Calculated properties

PBEsol+D3(BJ) run on KLiTlAs (No. 160) (remark: without LO-TO splitting) finished: highest-frequency Γ mode without LO–TO splitting = 436 cm-1
PET-OMat-S (machine-learned potential) run on BaTaP2 (R-3m) (remark: without LO-TO splitting) finished: highest-frequency Γ mode without LO–TO splitting = 340 cm-1
PBEsol run on LaAu2GeSb (P4/nmm) (remark: without LO-TO splitting) finished: highest-frequency Γ mode without LO–TO splitting = 198 cm-1
PBEsol run on Ba₄PbO₅ (No. 87) (remark: without LO-TO splitting) finished: highest-frequency Γ mode without LO–TO splitting = 297 cm-1
SevenNet-l3i5 (machine-learned potential) run on CrCu₄ (No. 87) (remark: without LO-TO splitting) finished: highest-frequency Γ mode without LO–TO splitting = 218 cm-1
SevenNet-l3i5+D3(BJ) (machine-learned potential) run on CaZnAs (No. 12) (remark: without LO-TO splitting) finished: highest-frequency Γ mode without LO–TO splitting = 196 cm-1
PBEsol run on SrRuTeO6 (P312) (remark: without LO-TO splitting) finished: highest-frequency Γ mode without LO–TO splitting = 660 cm-1
r2SCAN+D3(BJ) run on C₁₈H₁₀Cl₂N₂O₄ (No. 14), under 2 GPa pressure (remark: without LO-TO splitting) finished: highest-frequency Γ mode without LO–TO splitting = 3267 cm-1